crystal, system, theory, remark, quadrupole coupling eQVzz/h of ⁶⁹Ga [MHz], net spin on the atom (in its Voronoi cell) [electrons]
β-Ga2O3, "N–H complex (N_O–H_i), charge +1, spin 1/2, on the O site with 3 Ga at a mean 1.87 Å, about C1 symmetry, nucleus: Ga with 3 O at 1.80 to 1.94 Å and 1 N at 1.87 Å, 1.87 Å from the atom with the most spin", PBEsol on HSE06 geometries, this charge is never the stable one, 41.8, 0.001
alpha-GaN, "substitutional Na on the Ga site (Na_Ga), charge 0, spin 1, about Cs symmetry, nucleus: Ga with 4 N at 1.89 to 1.98 Å, 4.8 Å from the atom with the most spin, mean of 3 alike", PBEsol on HSE06 geometries, -, -17.1, 0.002